compound, symmetry, system, theory, remark, ballistic conductance [G₀], ballistic electrical conductance divided by cross-section area [×10¹⁵ S/m²], ballistic conductance per unit area relative to bulk, "relative conductivity σ/σ_bulk (constant-τ approximation, same τ for both)"
cubic Mo3Al, Pm-3n, "freestanding 0.74-nm-diameter nanowire oriented along the [111] direction, 24 atoms per repeat, as Al6Mo18, 300 K, current along the wire", PBEsol on rescaled r²SCAN geometries, not checked against measurements; functionals differ widely on its moments, 3.80, 0.703, 1.41, 1.15